crystal	space group	system	functional	remark	result
Ba1 O3 Ru1	P63mc	-	LAK	-	density of states within about 0.4 eV of the Fermi level 0.585 states/eV per atom
N6 Nb5 Zr1	P-6m2	-	DFT-r2SCAN	-	density of states within about 0.4 eV of the Fermi level 0.237 states/eV per atom
Ta1 Zn2	P63/mmc	-	DFT-PBEsol	doubtful: the average over energy may be far from the value at the Fermi level itself, and can even change the other way	density of states within about 0.4 eV of the Fermi level 0.609 states/eV per atom
Ra2ScWO6	Fm-3m	Ta substituting for W, 1 in 4	DFT-HSE06	-	density of states within about 0.4 eV of the Fermi level 0.238 states/eV per atom
Co4 Fe1 Ti1	F-43m	-	GAM	doubtful	density of states within about 0.4 eV of the Fermi level 1.149 states/eV per atom; spin polarisation near the Fermi level -63.03 %; largest spin moment on one atom 2.924 μB
Ba6RhSb2	P31m	neutral N interstitial, 27-atom cell	SOGGA	-	density of states within about 0.4 eV of the Fermi level 0.764 states/eV per atom
Al1 Ba1 Si2 Zn1	I-4m2	Co on the Si site (CoSi), 10% Co	OFR2	-	density of states within about 0.4 eV of the Fermi level 0.329 states/eV per atom
Cu4 Sc3 Y1	P4/mmm	Ta on the Sc site (TaSc) (site 3 of 3), 1 in 12	DFT-HSE06	doubtful: the average over energy may be far from the value at the Fermi level itself, and can even change the other way	density of states within about 0.4 eV of the Fermi level 0.553 states/eV per atom